First-principles data

| Crystal | Space group | Functional | Result |
|---|---|---|---|
| Pb₂GeI₆ | R3̄m | MGGAC | mean electron mass 0.49 m_e |
| Zr2NbB6 | R-3m | RPA@r2SCAN | energy of formation -0.96 eV/atom |